Calculated properties

Zn in place of one Ni atom 4.0 Å below the Ni/Si-terminated NiSi(111) surface, axes b < a < c by rev-vdW-DF2 (remark: this method missed its lab check on pure metals) → E_sub (Zn from Zn(s), Ni to FM Ni(s)) 2.01 eV
one tantalum atom replacing silicon 4.2 Å into CsCl-type RuSi from the (110) facet terminated by ruthenium and silicon by RPBE on rescaled rev-vdW-DF2 geometries (remark: the same calculation in rev-vdW-DF2 missed its lab check on pure metals) → E_f(Ta_Si) with respect to solid Ta and Si 0.45 eV
C in place of one W atom 1.2 Å below the Si-terminated tetragonal WSi2(112) surface, C relaxes off the site by BEEF-vdW on rescaled rev-vdW-DF2 geometries (remark: the same calculation in rev-vdW-DF2 missed its lab check on pure metals; a host atom moved far off its site; metastable, as a structure with a displaced host atom lies lower) → substitutional defect formation energy (μ_C from gaseous CH4 minus 2 H2, μ_W from bulk solid W) 4.71 eV
Pt in place of one Ru atom in the top plane of the Al/Ru-terminated RuAl(110) surface by r2SCAN+rVV10 on rescaled rev-vdW-DF2 geometries (remark: the same calculation in rev-vdW-DF2 missed its lab check on pure metals; the slab may have a lower magnetic state) → E_f(Pt_Ru) with respect to solid Pt and Ru -1.78 eV, segregation energy relative to the equivalent site 4.2 Å below the surface (negative if this site is favored) -0.32 eV
substitutional S at a site 4.0 Å below the Rh(110) surface by rev-vdW-DF2 (remark: this method missed its lab check on pure metals) → energy to replace one rhodium atom with sulfur, using gaseous H2S minus H2 as the source and solid rhodium as the sink 0.79 eV, segregation energy relative to the equivalent site 5.2 Å below the surface (negative if this site is favored) -0.03 eV
F in place of one Mo atom 4.6 Å below the Mo(100) surface, F relaxes off the site by rev-vdW-DF2 (remark: this method missed its lab check on pure metals) → substitutional formation energy E_f (μ_F from gaseous HF minus 1/2 H2, μ_Mo from bulk solid Mo) 4.02 eV
substitutional Si at the Al site 4.1 Å below the Al/Co-terminated CoAl(110) surface by RPBE on rescaled rev-vdW-DF2 geometries (remark: the same calculation in rev-vdW-DF2 missed its lab check on pure metals) → E_f(Si_Al) with respect to solid Si and Al -0.06 eV
one chlorine atom replacing a host atom 5.2 Å beneath the (100) face of ferromagnetic nickel by RPBE on rescaled rev-vdW-DF2 geometries (remark: the same calculation in rev-vdW-DF2 missed its lab check on pure metals) → ΔE_sub for μ(Cl) = E(HCl gas) − ½ E(H2 gas) and μ(Ni) = E(FM solid Ni) 3.40 eV
substitutional Al at a site 3.0 Å below the Ru(10-10) surface by BEEF-vdW on rescaled rev-vdW-DF2 geometries (remark: the same calculation in rev-vdW-DF2 missed its lab check on pure metals) → E_f(Al_Ru) with respect to solid Al and Ru -0.68 eV, segregation energy relative to the equivalent site 4.6 Å below the surface (negative if this site is favored) 0.01 eV
δ-Ni2Si(100) slab in which one Ni atom 4.4 Å below the Ni-terminated surface is replaced by Cl, axis convention b < a < c by rev-vdW-DF2 (remark: this method missed its lab check on pure metals; the clean slab may be magnetic; metastable, as a structure with a displaced host atom lies lower) → ΔE_sub for μ(Cl) = E(HCl gas) − ½ E(H2 gas) and μ(Ni) = E(FM solid Ni) 4.80 eV
substitutional Zn at a top-layer Al site of the Al/Sc-terminated Al3Sc(111) surface by RPBE on rescaled rev-vdW-DF2 geometries (remark: the same calculation in rev-vdW-DF2 missed its lab check on pure metals) → E_f(Zn_Al) with respect to solid Zn and Al 0.26 eV, segregation energy relative to the equivalent site 4.9 Å below the surface (negative if this site is favored) 0.11 eV
F in place of one Si atom 4.5 Å below the Si-terminated hexagonal MoSi2(10-11) surface, F moves off-site on relaxation by RPBE on rescaled rev-vdW-DF2 geometries (remark: the same calculation in rev-vdW-DF2 missed its lab check on pure metals) → substitutional formation energy E_f (μ_F from gaseous HF minus 1/2 H2, μ_Si from bulk solid Si) 3.65 eV